Calculated properties

Q: What does DFT-PBE give for Sr2ZrTaO6 in P4/mmm, tetragonal?
A: The density of states within about 0.2 eV of the Fermi level is 0.173 states/eV per atom.